DFT results

Formula; Space group; Case; Method; Formation energy with Fermi level in mid gap [eV]
BeZnGe2As4; I-4; O on As's site, in the growth that favours it most; r²SCAN with HSE06 band edges; 3.72